Calculated properties

crystal & symmetry & functional & average phonon frequency ⟨ω⟩ [cm^-1] & equivalent Debye temperature for the first phonon frequency moment [K] & largest phonon band gap [cm^-1] & E_ZPE [meV atom⁻¹] & heat capacity per unit mass at constant volume and 298 K [J g⁻¹ K⁻¹] \\
\hline
CuPtS4 & C2/c & r2SCAN+rVV10 & 234 & 449 & 43 & 43.5 & 0.340 \\